Calculated properties

NbS2, sheet, two layers, turned 180°, S over S by rev-vdW-DF2 => D(E) averaged from about 0.2 eV below to about 0.2 eV above EF 0.902 states/eV per atom, interlayer binding energy of the bilayer 0.270 J/m2